Simulation summary

With r2SCAN+rVV10, we obtain for tetragonal P4mm PbTiO3 (001) grown on a SrO-terminated SrRuO3(001) bottom electrode and capped with an Al(001) top electrode, in short circuit (17 cation planes thick, ending in TiO2, cubic perovskite SrRuO3 and fcc Al strained to fit the film, abrupt single-domain model) (remark: not checked against measurements) a lower principal strain of the bottom electrode to fit the film (positive if tensile) of -1.0 %, a higher principal strain of the bottom electrode to fit the film (positive if tensile) of -1.0 %, a lower principal strain of the top electrode to fit the film (positive if tensile) of -2.6 % and a higher principal strain of the top electrode to fit the film (positive if tensile) of -2.6 %.
Calculations on an ordered monolayer of the phosphonic acid C8H19O3P (R-PO(OH)2 → RPO3H* + ½ H2, R = octyl) on adsorbate-free TiC(100) (packing density 3.06 molecules/nm², 2 per supercell) with rev-vdW-DF2 yield a number of gauche bonds in the tails of 0 per cell, a mean number of bonds to the surface of 2 per molecule and a mean bond length from the molecule's O to the surface's Ti of 2.04 Å.
Calculations on the transition state of the gas-phase oxidative addition Rh(hfac)(CO)2 + HCl → RhH(hfac)Cl(CO)2 (singlet path; hfac: hexafluoroacetylacetonate) with ωB97X-D3(BJ) yield a Cl-H distance (breaking bond) of 1.61 Å, a Cl-H Mayer bond order (breaking bond) of 0.44, a Rh-Cl distance (forming bond) of 2.42 Å, a Rh-Cl Mayer bond order (forming bond) of 0.63, a Rh-H distance (forming bond) of 1.63 Å and a Rh-H Mayer bond order (forming bond) of 0.53.
Calculations on the (S_N–V_N) defect complex in wurtzite GaN (overall spin moment 1 μB when the defect charge is +1, 0 μB when it is 0) with HSE06 (remark: such values missed their lab check) yield an emission width at 0 K (hole capture at charge 0) of 0.39 eV.
Calculations on a C atom (in C2H6N; bonded to 3 H and N; one of 2 alike) of the adsorbed product of the step Ti(NMe2)4 → Ti(NMe2)3* + NMe2* on bare (111)-oriented platinum surface (adsorbate coverage of 0.94 per nm²) with PBEsol ΔSCF on r2SCAN+rVV10 geometries (remark: not checked against measurements; the program warned about the relaxation's electronic state; the product may have lower forms) yield a core-level C 1s binding-energy shift (relative to C bonded to 3 H and N in gaseous Ti(NMe2)4, a mean over 8 such atoms, after adding the adsorbate-free surface's work function) of 0.00 eV.
With LAK on r2SCAN geometries, we obtain for InSb (F-43m) with Sn on 1.56% of the In sites (2.3×10²⁰ cm⁻³) (periodic array of neutral dopants, at the undoped r2SCAN+rVV10 lattice, no spin-orbit coupling) (remark: the same calculation in HSE06 missed its lab check; the sampled k-points may miss some valleys) a Fermi level above the valence band edge of 1.083 eV, a rise of the absorption edge of 0.782 eV, an optical effective mass of the electrons of 0.165 m_e and a unscreened plasma energy of 1.37 eV.
Calculations on the gas-phase dissociation CrCpF⁺ → CrF⁺ + Cp with ωB97M-V//ωB97X-D3(BJ) (remark: not checked against measurements) yield a dissociation energy at 0 K of 4.09 eV.
Calculations on AlAs:Se (F-43m, [Se] = 1.4×10²¹ cm⁻³, 6.25% of the As sublattice) (periodically repeated neutral dopants, lattice constants fixed at the undoped r2SCAN values, no SOC) with r2SCAN (remark: not checked against measurements) yield a band velocity relative to the undoped band's (corrected for the array's band folding, at the Fermi surface) of 1.01, a spectral weight kept by the unfolded band (at the Fermi surface) of 97 %, a share of the band on Se (at the Fermi surface) of 4.2 % and a share of the band on the replaced atom before doping (at the Fermi surface) of 2.2 %.
Calculations on an O atom (neighbours Zn at 2.02 Å (which has 4 O), In at 2.12 Å (5 O), In at 2.16 Å (5 O), Zn at 2.26 Å (4 O); 1.61 Å from the defect) at an O vacancy (charge +2; the missing O was bonded to 2 In and 2 Zn; nearest metals Zn at 2.1 Å, Zn at 2.2 Å, In at 2.3 Å, In at 2.8 Å and In at 3.3 Å) in amorphous In-Zn-O with In:Zn = 1:1 (1 eV smearing, energy calibration from the experimental ZnO peak position) with LAK with a full core hole on r2SCAN geometries (remark: such values missed their lab check; a learned potential made the glass) yield an onset of the O K-edge absorption (where the cross-section reaches 0.25 Mb) of 531.53 eV, a centroid of the O K-edge absorption (over 528 to 548 eV) of 538.00 eV, a peak energy of the O K-edge absorption (1st of 3 peaks) of 532.8 eV, a peak energy of the O K-edge absorption (2nd of 3 peaks) of 535.8 eV and a peak energy of the O K-edge absorption (3rd of 3 peaks) of 538.5 eV.
With HSE06, we obtain for Ge on Hf's site in HfSiO4 (I41/amd) (charge +1, spin 1/2, about C1 symmetry, nucleus: Ge with 6 O at 1.89 to 2.01 Å, part of the defect, 2.91 Å from the atom with the most spin) a net spin on the atom (in its Voronoi cell) of -0.002 electrons and a net p spin on the atom (in its PAW sphere) of -0.001 electrons.
With r2SCAN molecular dynamics, we obtain for the recoil ejection of HfCl from the surface of hydroxylated monoclinic HfO2(001), with 7.6 bridging OH per nm², then modified (OH replaced by Cl: 5.7 per nm²) (HfCl (bridging ligands included) given a 13.77 eV kick normal to and out of the surface, 4 Hf-O, 1 Hf-Cl and 1 Cl-Hf bonds to the surface, Hf lying 2.52 Å below the top atom, 1.06 nm² lateral cell, 0 K, one MD run, desorbing fragment = kicked atoms with retained ligands, minus any that broke loose) (remark: may be off, as the trajectory didn't conserve energy well) a rise of the departing fragment (at 247.3 fs) of 3.50 Å, a rise of the departing fragment (at 414.84 fs) of 4.00 Å and a rise of the departing fragment (at 575.34 fs) of 4.50 Å.
With HSE06 on r2SCAN geometries, we obtain for a Zn atom (neighbours O at 1.95, 1.96 and 1.98 Å; nearest metal Zn at 2.70 Å; 2.43 Å from the defect) at an O vacancy holding one H (charge 0; as H on metal; the missing O was bonded to 4 Zn; nearest metals Zn at 1.8 Å, Zn at 1.9 Å, Zn at 2.1 Å, Zn at 2.4 Å and Zn at 3.6 Å) in amorphous Ga-Zn-O with Ga:Zn = 1:5 (remark: not checked against measurements; a learned potential made the glass; the isotropic part lacks core polarization; this form is never the stable one in HSE06) an isotropic ⁶⁷Zn hyperfine coupling of 142 MHz, a principal ⁶⁷Zn hyperfine value (smallest in size) of 132 MHz, a principal ⁶⁷Zn hyperfine value (middle in size) of 136 MHz and a principal ⁶⁷Zn hyperfine value (largest in size) of 160 MHz.